Computed values

When the net ALD cycle MoF₅ (g) + 5/3 (CH₃)₂NNH₂ (g) → Mo (s) + 5/3 CH₃NCH₂ (g) + 5/6 N₂ (g) + 5 HF (g) is calculated with rev-vdW-DF2 (remark: this method missed its lab check, putting depositions too far uphill), the ZPE-uncorrected reaction energy (electronic energies only) is 1.55 eV, the Gibbs free energy change at 200 °C for gaseous reactants and products each at 1 bar is -1.97 eV, the Gibbs free energy change at 300 °C for gaseous reactants and products each at 1 bar is -2.63 eV and the Gibbs free energy change at 400 °C for gaseous reactants and products each at 1 bar is -3.30 eV.
We ran r²SCAN+rVV10//rev-vdW-DF2 on the reaction Ru(CH3)Cp(CO)2(g) + 1/3 CH3OH(g) + 37/6 O2(g) → Ru(s) + 19/3 CO2(g) + 2 CO(g) + 14/3 H2(g) (remark: this method missed its lab check, putting depositions too far uphill) and found that its ZPE-uncorrected reaction energy (electronic energies only) is -22.00 eV, its Gibbs free energy change at 200 °C for gaseous reactants and products each at 1 bar is -25.80 eV, its Gibbs free energy change at 300 °C for gaseous reactants and products each at 1 bar is -26.44 eV and its Gibbs free energy change at 400 °C for gaseous reactants and products each at 1 bar is -27.08 eV.